- Al3Ga2InP6 (space group P3m1): PBEsol bulk modulus K 82 GPa
- Ca4SeS2Te (space group Pmmm): PET-MAD-S 1.6 (machine-learned potential) G_VRH 34.73 GPa, E_VRH 84.78 GPa, νH 0.221, polycrystalline longitudinal sound velocity 5.333 km s⁻¹, transverse acoustic velocity vT in polycrystalline form 3.193 km s⁻¹, θD from elastic constants 353.9 K